Crystal & Symmetry & Method & Result \\
\hline
Na$_6$RhH$_8$ & Fm$\bar{3}$m & linear response in r2SCAN & electron-phonon coupling constant λ 0.33 \\
LaBiHf$_2$O$_7$ & P3$_1$21 & HSE06 & computed band gap 4.93 eV \\
Ti2TaB4 & Imm2 & r²SCAN & bulk modulus 261 GPa \\
Cu$_3$Au$_3$Ta$_2$Se$_8$ & R3m & AMSET without the carriers' screening of phonons (r2SCAN's bands fitted to HSE06's, with spin-orbit coupling) & hole mobility at 600 K (AMSET) 5 cm²/Vs; peak thermoelectric power factor (PF) for holes calculated with AMSET at 600 K 7.6 μW/(cm K²); Seebeck coefficient calculated with AMSET at 600 K and a hole concentration of 10¹⁹ cm⁻³ 536 uV/K; dimensionless figure of merit at 600 K, optimized over hole concentration, for an assumed phonon thermal conductivity 0.39; AMSET hole mobility along the second-best axis at 600 K 6 cm²/Vs; polar optical phonon scattering rate of holes in the pure crystal at 600 K 127.6 per ps \\